DFT results

Calculations on bismuth replacing zirconium (3-fold site) in ZrWN2 (No. 174) (with 16.7% bismuth) with r2SCAN yield an electronic DOS in a window of about ±0.4 eV centered on the Fermi energy of 0.190 states/eV per atom.